Simulation summary

[DFT-PBEsol] monoclinic WMoS2Se2 (Cm), 2D sheet, thickness of 5 layers: electron affinity (EA) = 4.15 eV
[PBE+D3(BJ)] rhombohedral CdZnSe2 (11-20) (R3m), 10.3-Å-thick slab: IP = 5.63 eV